{"formula": "one Ir adatom on freestanding perfect 1H-WSe2 monolayer with the in-plane lattice expanded by 2% biaxially", "xc": "RPBE on r2SCAN+rVV10 geometries", "remark": "not checked against measurements; may not be converged", "barrier to pass through the sheet from its deepest site [eV]": 1.07}
{"formula": "V adatom on a free-standing 1T-SnS2 monolayer containing a single top-layer S vacancy", "xc": "rev-vdW-DF2 on r2SCAN+rVV10 geometries", "remark": "not checked against measurements; assumes that the spin changes freely", "barrier to pass through the sheet from its deepest site [eV]": 2.85}
{"formula": "one Co atom on free-standing pristine monolayer 1H-MoTe2", "xc": "rev-vdW-DF2 on r2SCAN+rVV10 geometries", "remark": "not checked against measurements", "barrier to pass through the sheet from its deepest site [eV]": 2.24}
{"formula": "individual W atom on a free-standing 1H-MoTe2 membrane with a single-atom Mo vacancy", "xc": "r2SCAN+rVV10", "remark": "not checked against measurements; leaving the opening costs more", "barrier to pass through the sheet from its deepest site [eV]": 7.60}
{"formula": "individual Ca atom on a free-standing 1H-MoS2 membrane with a single-atom Mo vacancy", "xc": "RPBE on r2SCAN+rVV10 geometries", "remark": "not checked against measurements; assumes that the spin changes freely; leaving the opening costs more", "barrier to pass through the sheet from its deepest site [eV]": 1.47}
{"formula": "Fe/GaS monolayer with one upper-face S monovacancy (one Fe atom, no substrate)", "xc": "RPBE on r2SCAN+rVV10 geometries", "remark": "not checked against measurements; leaving the opening costs more", "barrier to pass through the sheet from its deepest site [eV]": 2.85}
{"formula": "one tantalum atom on an unsupported hexagonal BN monolayer with a 21.8° tilt boundary of five- and seven-membered rings, with N-N bonds", "xc": "rev-vdW-DF2 on r2SCAN+rVV10 geometries", "remark": "not checked against measurements", "barrier to pass through the sheet from its deepest site [eV]": 4.85}
{"formula": "single Ru atom on freestanding pristine monolayer InSe", "xc": "HSE06+rVV10 on r2SCAN+rVV10 geometries", "remark": "not checked against measurements; may not be converged", "barrier to pass through the sheet from its deepest site [eV]": 2.97}
{"formula": "single Hf adatom on suspended graphene containing a H-passivated divacancy, one H on each of its 4 edge atoms", "xc": "r2SCAN+rVV10", "remark": "not checked against measurements; leaving the opening costs more; a lower state that displaces an atom of the sheet isn't counted", "barrier to pass through the sheet from its deepest site [eV]": 1.42}
{"formula": "one Rh atom on free-standing monolayer 1T-SnS2 with one S vacancy in the upper face", "xc": "r2SCAN+rVV10", "remark": "not checked against measurements", "barrier to pass through the sheet from its deepest site [eV]": 2.26}
{"formula": "single Hf adatom on a free-standing pristine 1H-WSe2 monolayer", "xc": "RPBE on r2SCAN+rVV10 geometries", "remark": "not checked against measurements; the highest hop lies on one face, not in the crossing; assumes that the spin changes freely; a lower state that displaces an atom of the sheet isn't counted", "barrier to pass through the sheet from its deepest site [eV]": 0.77}
{"formula": "Ni single atom + 2 V_Se2 (adjacent columns) in free-standing 1H-WSe2 monolayer", "xc": "r2SCAN+rVV10", "remark": "not checked against measurements; assumes that the spin changes freely; leaving the opening costs more", "barrier to pass through the sheet from its deepest site [eV]": 1.04}
{"formula": "one lithium atom on an unsupported hexagonal BN monolayer with a 21.8° tilt boundary of five- and seven-membered rings, with N-N bonds", "xc": "HSE06+rVV10 on r2SCAN+rVV10 geometries", "remark": "not checked against measurements", "barrier to pass through the sheet from its deepest site [eV]": 2.23}
{"formula": "single Fe adatom on a free-standing pristine 1H-MoTe2 monolayer", "xc": "RPBE on r2SCAN+rVV10 geometries", "remark": "not checked against measurements; assumes that the spin changes freely", "barrier to pass through the sheet from its deepest site [eV]": 2.64}
{"formula": "single V atom on freestanding pristine monolayer InSe", "xc": "RPBE on r2SCAN+rVV10 geometries", "remark": "not checked against measurements; the highest hop lies on one face, not in the crossing", "barrier to pass through the sheet from its deepest site [eV]": 1.28}
{"formula": "single Cr adatom on a free-standing pristine 1H-MoTe2 monolayer", "xc": "RPBE on r2SCAN+rVV10 geometries", "remark": "not checked against measurements; the top is a crossing of two electronic states; assumes that the spin changes freely", "barrier to pass through the sheet from its deepest site [eV]": 2.70}
{"formula": "Ir/InSe monolayer with one upper-face Se monovacancy (one Ir atom, no substrate)", "xc": "r2SCAN+rVV10", "remark": "not checked against measurements", "barrier to pass through the sheet from its deepest site [eV]": 3.51}
{"formula": "one Sn atom on free-standing pristine monolayer 1T-PtSe2", "xc": "RPBE on r2SCAN+rVV10 geometries", "remark": "not checked against measurements", "barrier to pass through the sheet from its deepest site [eV]": 2.04}
{"formula": "Rh/GaSe monolayer with one upper-face Se monovacancy (one Rh atom, no substrate)", "xc": "RPBE on r2SCAN+rVV10 geometries", "remark": "not checked against measurements; leaving the opening costs more", "barrier to pass through the sheet from its deepest site [eV]": 3.44}
{"formula": "single W atom on unsupported 1H-phase MoSe2 monolayer with one substitutional O at an upper-face Se site", "xc": "r2SCAN+rVV10", "remark": "not checked against measurements; the top is a crossing of two electronic states; a lower state that displaces an atom of the sheet isn't counted", "barrier to pass through the sheet from its deepest site [eV]": 2.79}
{"formula": "one molybdenum atom on an unsupported hexagonal BN monolayer with a 21.8° tilt boundary of five- and seven-membered rings, with N-N bonds", "xc": "HSE06+rVV10 on r2SCAN+rVV10 geometries", "remark": "not checked against measurements; the highest hop lies on one face, not in the crossing", "barrier to pass through the sheet from its deepest site [eV]": 2.41}
{"formula": "individual V atom on a free-standing 1H-MoS2 membrane with a single-atom Mo vacancy", "xc": "r2SCAN+rVV10", "remark": "not checked against measurements; leaving the opening costs more", "barrier to pass through the sheet from its deepest site [eV]": 5.91}
{"formula": "single Re adatom on suspended graphene containing a H-passivated divacancy, one H on each of its 4 edge atoms", "xc": "rev-vdW-DF2 on r2SCAN+rVV10 geometries", "remark": "not checked against measurements; the highest hop lies on one face, not in the crossing; assumes that the spin changes freely; leaving the opening costs more; a lower state that displaces an atom of the sheet isn't counted", "barrier to pass through the sheet from its deepest site [eV]": 2.75}
{"formula": "one Re atom on free-standing monolayer 1H-MoS2 with two neighbouring empty S columns", "xc": "HSE06+rVV10 on r2SCAN+rVV10 geometries", "remark": "not checked against measurements; leaving the opening costs more", "barrier to pass through the sheet from its deepest site [eV]": 1.87}